Crystal  Symmetry  System  Method  Remark  ω<sub>max</sub>(Γ) [cm⁻¹]
cubic calcium hexafluorotitanate  Fm-3m, No. 225  -  r²SCAN  without LO-TO splitting  655
MnCo2Zn4  R-3m  -  GGA-PBEsol  without LO-TO splitting  273
LaAl2C2  P-3m1  -  PET-MAD-S 1.6 (machine-learned potential)  without LO-TO splitting  576
orthorhombic VNO<sub>2</sub>F<sub>6</sub>  Cmmm, No. 65  P = 4 GPa  r2SCAN+D3(BJ)  without LO-TO splitting  2463
Mg2C  Fm-3m  -  GGA-PBEsol  without LO-TO splitting  404
monoclinic MgCd<sub>2</sub>HgTe<sub>4</sub>  Pm, No. 6  -  PBE0  without LO-TO splitting  249
NiV  Pm-3m  on the lattice of MoV  vdW-DF2  without LO-TO splitting  101
Heusler ZrCu<sub>2</sub>In  -  -  PET-OMAD-S (machine-learned potential)  without LO-TO splitting  191
rhombohedral cesium hexafluoroosmate(V)  R-3m, No. 166  -  HSE  without LO-TO splitting  692
rhombohedral MgCdZn<sub>3</sub>S<sub>5</sub>  R3m, No. 160  -  GGA-PBEsol  without LO-TO splitting  388
tetragonal Ni<sub>5</sub>SiAs  P4/mmm, No. 123  -1% strain applied along the [001] axis  HSE  without LO-TO splitting  327
rhombohedral CaReF<sub>6</sub>  R-3, No. 148  (11-20) in-plane biaxial strain of +2%, no out-of-plane cell relaxation  GGA-PBEsol  without LO-TO splitting  644
tetragonal KAlS<sub>2</sub>  I-4m2, No. 119  -  GGA-PBEsol  without LO-TO splitting  491
tetragonal SrMn<sub>2</sub>Sn<sub>2</sub>  I4/mmm, No. 139  -  HSE  without LO-TO splitting  197
hexagonal BaPtTe  P6<sub>3</sub>/mmc, No. 194  -  GGA-PBEsol  without LO-TO splitting  145
Ti5Mo  P-1  -  EAM (force field)  without LO-TO splitting  305